DFT results

lead cadmium tin telluride (PbCdSnTe4) (R3m) by LAK => D(E) averaged from about 0.2 eV below to about 0.2 eV above E_F 0.480 states/eV per atom
niccolite (NiAs) by GGA-PBE => D(E) averaged from about 0.2 eV below to about 0.2 eV above E_F 0.604 states/eV per atom, average electron speed at the Fermi level 5.231 10⁵ m/s
Th (Fm-3m), started as fcc by r²SCAN => D(E) averaged from about 0.2 eV below to about 0.2 eV above E_F 1.238 states/eV per atom, average electron speed at the Fermi level 6.680 10⁵ m/s, arithmetic mean of the Voigt and Reuss shear moduli 37.81 GPa, Hill-averaged Young's modulus 91.02 GPa, c11 78.76 GPa, c12 37.39 GPa; vs lab value: shear modulus 27.44 GPa (298 K), Young's modulus 78.6 GPa (fcc), C11 75.3 GPa (cubic, single crystal, 300 K), C12 48.9 GPa (single crystal, 298 K, adiabatic)
lanthanum silver silicide (LaAg3Si2) (P6/mmm), using the LaRu3Si2 cell parameters by GGA-PBE (remark: doubtful) => D(E) averaged from about 0.2 eV below to about 0.2 eV above E_F 0.294 states/eV per atom
B2 NbRu (Pm-3m) by SCAN => D(E) averaged from about 0.2 eV below to about 0.2 eV above E_F 1.501 states/eV per atom, average electron speed at the Fermi level 3.328 10⁵ m/s
Mn3Ni3Sn2 intermetallic (Amm2), biaxially strained by -1.2% in the (001) plane by vdW-DF-C09 => D(E) averaged from about 0.2 eV below to about 0.2 eV above E_F 0.871 states/eV per atom, spin polarisation near the Fermi level -5.07 %, maximum local spin moment 2.169 μB
HfSi3C2Ge2 (Amm2), at 10 GPa by DFT-LDA => D(E) averaged from about 0.2 eV below to about 0.2 eV above E_F 0.188 states/eV per atom
Cu7Zn intermetallic (P2/m) by GGA-PBEsol => D(E) averaged from about 0.2 eV below to about 0.2 eV above E_F 0.320 states/eV per atom